Calculations on GaGd<sub>3</sub>S<sub>6</sub> in Cmc2<sub>1</sub> with r2SCAN yield a Curie-Weiss temperature θ<sub>CW</sub> of -6.9 K.